DFT results

Q: What does r2SCAN+rVV10 give for Sb substituting for Mg in MgMoN2 [P63/mmc] (1 in 8) (remark: doubtful: it includes the strain energy of another functional's geometry)?
A: The substitution energy is 7.8 eV.

Task: estimate the GGA-PBEsol result for the point defect Au_Pd (site 1 of 2) in La8PtPd5 [I-4] (1 in every 10 substituted).
Answer: substitution energy 0.1 eV